Q: What does DFT-LDA give for the (110) surface of BN [F-43m] (5.1 Å film)?
A: The ionization potential is 6.8 eV.

Q: What does DFT-LDA give for a (11-20)-oriented surface of wurtzite copper(I) chloride [P63mc, No. 186] (3.7 Å thick)?
A: The ionization potential is 5.1 eV.

Task: estimate the HSEsol result for a 2D sheet of monoclinic CoC2N2S2 [C2/m, No. 12] (layer count 2).
Answer: ionization potential 5.8 eV

Q: What does r2SCAN+D3(BJ) give for a 2D sheet of monoclinic Sn3S2Se4 [C2/m, No. 12] (1-layer-thick film)?
A: The ionization potential is 6.4 eV.